First-principles data

crystal  system  method  remark  result
gas-phase reaction Ti(CH3)2Cp2 → Ti(CH2)Cp2 + CH4  -  optB88-vdW//PBE0-D3(BJ)  the same calculation in ωB97M-V missed its lab check on main-group barriers  activation enthalpy of an individual reaction step at 298 K 113.5 kJ mol⁻¹
gas-phase reaction HN(CH3)2 + SiH(NH2)3 → H2 + Si(NH2)3(N(CH3)2)  second reactant: a molecular model of a hydride on nitride; surface modeled: silicon nitride  PW6B95-D3(BJ)//ωB97X-D3(BJ)  not checked against measurements  enthalpic barrier at 298 K from infinitely separated reactants along the singlet reaction path 108.6 kJ mol⁻¹